Simulation summary

O at the Σ13 (431)[-111] symmetric tilt grain boundary in fcc Cu, most stable site, one solute atom per 0.98 nm² by r²SCAN → shortest O-Cu distance from the solute 1.97 Å, Bader charge of the O solute -1.10 e, Voronoi volume of the O solute 10.3 Å³
O at the coincidence interface between Cu(111) and bilayer graphene, most stable site, one solute atom per 0.66 nm², matched at 12:13 surface cells, rotated by 16.1°, graphene strained by -1.5% and -1.5% by r2SCAN+rVV10 (remark: an idealized interface, with no sites tried inside the graphene) → shortest O-Cu distance from the solute 1.85 Å, shortest O-C distance from the solute 2.47 Å, Bader charge of the O solute -1.04 e, Voronoi volume of the O solute 11.7 Å³